DFT results

A (1 1 0)-oriented surface of ordered Zr0.5Ti0.5N (P4/mmm) (thickness t = 4.4 Å) was studied in LDA, where its vacuum work function equals 2.91 eV. Within PBEsol, a (0 0 1)-oriented surface of MnP-type PdSi (thickness t = 18.3 Å) is found to have a vacuum work function of 4.65 eV. A (001) film of Cr (about 10 Å thick, with Ni for the outermost Cr) was studied in PBE (remark: doubtful), where its vacuum work function equals 4.61 eV. A (100) surface slab of ordered Hf0.5Ti0.5Ge0.5Si1.5 (≈9-Å-thick layer with the outermost Ge substituted by Sn, indices in the ordered crystal's lattice basis) was studied in r2SCAN, where its vacuum work function equals 4.10 eV. Within PBE, a (1 0 0)-oriented surface of scandium nickel silicide (ScNi2Si2) (I4/mmm) (thickness t = 3.8 Å) is found to have a vacuum work function of 4.50 eV. Within r2SCAN+rVV10, a (0 1 0)-oriented surface of vanadium tungsten silicide (VWSi4) (Cmmm) (thickness t = 11.7 Å) is found to have a vacuum work function of 4.49 eV. Within vdW-DF-C09, a (1 0 0)-oriented surface of zirconium titanium nitride (ZrTi5N6) (C2/m) (thickness t = 6.4 Å) is found to have a vacuum work function of 3.08 eV. Within r2SCAN, the (110) surface of PtNiAl2 (Pmmm) (8.5 Å film) is found to have a vacuum work function of 4.87 eV.